First-principles data

With DFT-PBEsol, we obtain for BaCo2Si (space group P63/mmc, no. 194) (-2.4% biaxial strain parallel to (0001)) a density of states within about 0.2 eV of the Fermi level of 1.211 states/eV per atom, a spin polarisation near the Fermi level of -51.35 %, a largest spin moment on one atom of 0.566 μB, a magnetocrystalline anisotropy per volume (positive for an easy axis) of -0.163 MJ/m³, an orbital moment of the most magnetic element of 0.022 μB and an energy relative to the unstrained cell of 17.71 meV/atom.